1. gas-phase reaction InH3(NCMe) → InH3 + MeCN, NCMe: acetonitrile: CCSD(T)//PBE0-D3(BJ) bond strength as the dissociation enthalpy at T = 298 K 50.8 kJ/mol
2. second intermediate in the aqueous cleavage of the Si-N bond of Si(NH2)2-NH in the ring Si(NH2)2NH(SiH2NH)2 (a cluster model of silicon nitride) by HF2⁻, 3 further explicit waters, etchant at 1 mol/L, associative path; at this point: adduct: B3LYP-D4/C-PCM Si–N distance to the leaving group 1.991 Å, Si–F bond distance (new bond) 1.720 Å, angle between the newly formed bond and the leaving-group bond 175 °
3. aqueous cleavage of the Si-O bond of Si(OH)3-OH by HF with HCl, 3 additional explicit water molecules, 1 M preassociated etchant, associative pathway: DLPNO-CCSD(T)/CBS//B3LYP-D4 plus ωB97M-V/SMD solvation (remark: this method missed its lab check) Gibbs free energy barrier at 25 °C (largest rise from the reactants or any preceding minimum) 59.9 kJ/mol, per-bond log10 TST rate (rate in s⁻¹) for 1 M preassociated etchant at T = 25 °C 2.3
4. monoclinic hafnium dioxide, S_{O}, charge +3, spin 1/2, on the O site with 3 Hf at a mean 2.08 Å, about C1 symmetry, nucleus: S with 2 O at 1.70 to 1.98 Å and 3 Hf at 2.49 to 2.84 Å, part of the defect and with the most spin: r2SCAN on HSE06 geometries (remark: this charge is never the stable one; the isotropic part lacks core polarization) ³³S hfcc a_iso 237 MHz, dipolar part T of the ³³S hyperfine tensor (A∥ = A_iso + 2T) 49.4 MHz
5. aqueous cleavage of the B-O bond of B(OH)2-OH by H2O2 (keeping its O-O bond), 3 extra explicit H2O, [etchant] = 1 M, associative pathway: r2SCAN-D4/SMD//B3LYP-D4 (remark: this method missed its lab check; the change with temperature is unreliable) decadic logarithm of the Eyring–Polanyi rate per bond in s⁻¹ at 80 °C with etchant at 1 mol dm⁻³ 4.4
6. bare Mo(110), reaction MoO2Br2 → MoO2Br* + Br* at a full inhibitor layer of acetylacetone (enol) (bound by Hacac → C5H7O2* + ½ H2; 3.3 per nm²), 1.54 nm² cell: optB88-vdW//r2SCAN+rVV10 (remark: not checked against measurements; from a constrained structure, not a true saddle; the inhibitors move aside, over an unknown barrier; the top may be a constrained point on the way into the layer) apparent activation energy relative to the separated reactants 1.39 eV
7. clean GaN(0001)-2×2 with Ga adatoms, band of the Ga-O stretch of OH bonded to Ga (one mode per cell) at the reacting site after the step H2O(g) → OH* + H* (at an adatom and the nearest rest atom (bare Ga and bare Ga)), in-plane cell area of 1.0 nm²: PBEsol (remark: the product may have lower forms) ⟨d⟩ of the stretching bonds 1.818 Å
8. N dangling bond with three Ga back bonds close to the interface of SiO2 on (1-100) GaN, 1.0 angstroms inside the GaN from interface 1: HSE06 (remark: one site in one model; this method failed its lab check on Si and SiC) Fermi level position above the GaN VBM where the stable charge state changes between 0 and -1 1.41 eV, energy from the 0/-1 defect transition level up to the GaN CBM 1.80 eV, thermodynamic charge-state transition energy (0/-1) measured from the valence band top of amorphous SiO2 2.31 eV, conduction band minimum of amorphous SiO2 minus the (0/-1) charge transition level 5.17 eV
9. InAs (indium(III) arsenide) in #216, Na interstitial at the (111) CTB, rotation-type twin, total supercell charge +1: PBEsol on r2SCAN geometries (remark: not checked against measurements) minimum segregation energy over sites in the planar fault, for the side of the polar fault on which the defect has the lower energy, negative if bound to the fault -0.284 eV
10. graphite cut parallel to the (0001) plane, one impact of a neutral 36 eV Ar atom, incident along the normal, aimed at a point 0.1 Å from the highest C atom, on a line that passes 0.10 Å from C at the top and 1.36 Å from C at the top, slab at 0 K, depths below the host's highest atom, negative above it: r2SCAN molecular dynamics (remark: one trajectory, not a mean) depth z of the projectile 64.4 fs into the simulation -0.76 Å, depth z of the projectile 77.8 fs into the simulation -1.43 Å, depth z of the projectile 88.6 fs into the simulation -2.08 Å, depth z of the projectile 99.2 fs into the simulation -2.73 Å
11. monoclinic (P21/c) HfO2 with La on 3.12% of the cation sites, Sc on 3.12% of the cation sites and compensating vacancies on 1.56% of the O sites, stress-free, one quasi-random Hf30LaScO63 cell: r²SCAN ⟨ε^S⟩, static relative permittivity 18.1, lowest principal static dielectric constant at constant strain 15.3, intermediate principal low-frequency dielectric constant at constant strain, ionic plus electronic 19.0, highest principal static relative permittivity at constant strain 20.1
12. the gas-phase dissociative electron attachment e⁻ + ZrCl(OMe)3 → Zr(OMe)3⁻ + Cl: PBE0-D3(BJ)//ωB97X-D3(BJ) (remark: not checked against measurements) thermochemical threshold E_th(0 K) 4.92 eV
13. Ag 5-atom cluster supported on TiN(111) with a complete NH layer occupying the next layer of N sites, lowest-energy geometry found, no chemical reaction with the support: PBEsol (remark: the same calculation in r2SCAN+rVV10 missed its lab check; a larger cell may hold a lower, longer shape; an idealized termination) E_b/n relative to isolated adatoms (positive = attractive) 1.01 eV, dissociation energy for loss of one atom as an isolated adatom 1.35 eV, E_f/atom, referenced to the bulk metal 1.37 eV, E_b = (E_slab + n E_atom − E_cluster/slab)/n 1.72 eV, energy cost of dividing into two surface-bound clusters with 3 and 2 atoms 1.18 eV
14. sinoite (disilicon dinitride oxide), N_{O}, charge 0, spin 1/2, about Cs symmetry, nucleus: Si with 1 O at 1.62 Å and 3 N at 1.72 to 1.73 Å, 3.14 Å from the atom with the most spin, mean of 2 alike: r2SCAN on HSE06 geometries (remark: the isotropic part lacks core polarization) ²⁹Si Fermi contact term 1.75 MHz, ²⁹Si anisotropic hyperfine parameter b (with A∥ = a + 2b) -0.40 MHz
15. aqueous [Ga(N2H5)(OH)(H2O)4]³⁺, octahedral, singlet, ligand bound by 1 amine N, protonated at amine N; ligand, in any protonation state: hydrazine: B3LYP-D4/C-PCM with no outer waters highest harmonic vibrational frequency 3815 cm^-1
16. amorphous indium-zinc oxide (5:1 In:Zn), H atom (neighbours In at 1.89 Å (which has 5 O), In at 1.98 Å (5 O), In at 2.00 Å (5 O); nearest O at 2.39 and 2.39 Å) at an O vacancy holding one H (charge +1; as H on metal; the missing O was bonded to 4 In; nearest metals In at 2.2 Å, In at 2.3 Å, In at 2.5 Å, In at 2.7 Å and Zn at 2.9 Å): LAK on r2SCAN geometries (remark: such values missed their lab check, which had only other elements; a learned potential made the glass) ²H quadrupolar coupling constant (C_Q) -0.045 MHz, asymmetry parameter η of the electric field gradient tensor 0.41